Calculated properties

Compound; Space group; Case; Theory; Result
IrCo2PtSi4; Pmmm; on the lattice of IrCo2NiSi4; PBEsol; "N(E) within ~0.2 eV of EF 0.608 states/eV per atom; spin polarization ratio near the Fermi energy -14.61 %; maximum atom-resolved spin moment 0.297 μB"
Rh7Sn3; C2/m; at 9 GPa; TASK; N(E) within ~0.2 eV of EF 0.544 states/eV per atom
rocksalt VN; -; -; r2SCAN; "N(E) within ~0.2 eV of EF 0.809 states/eV per atom; average electron speed at the Fermi level 4.452 10⁵ m/s"
RhCu3Al6; P3m1; -; mBEEF; N(E) within ~0.2 eV of EF 0.175 states/eV per atom